1. m-ZrO$_{2}$($\bar{1}$11), clean before modification, with 0.8 O nm⁻² converted to 2 Br each, simulation cell with a 1.33 nm² cross-section parallel to the surface: r2SCAN+rVV10 (remark: from a provisional projection) mean Br-Zr ICOHP (added Br bonded to 2 Zr) -2.40 eV, mean Br-Zr bond order ICOBI (added Br bonded to 2 Zr) 0.43